Task: estimate the r2SCAN result for intermetallic ZrTiPdAg (P4mm, tetragonal).
Answer: shear modulus 58.5 GPa, Young's modulus 152 GPa, Poisson ratio 0.30, density 8.26 g/cm³, hydrostatic bulk modulus 125 GPa and universal anisotropy index 0.83

Task: estimate the r2SCAN result for intermetallic TbCu4Al8 (I4/mmm, tetragonal).
Answer: bulk modulus 114 GPa